DFT results

Within r2SCAN, Ru-site Ag at the [1-10] symmetric tilt Σ3 (111) grain boundary in CsCl-type RuAl (Ru substitutional site, 2.6 Å off the boundary plane, 1 solute/0.62 nm²) (remark: not checked against measurements) is found to have a solute segregation energy, referenced to a substitutional site in bulk RuAl (negative values favour segregation) of 0.30 eV.